First-principles data

rhombohedral In2Al3NAs4 (R3m, no. 160) / r²SCAN (remark: doubtful: it includes the strain energy of another functional's geometry) / energy of formation -0.38 eV/atom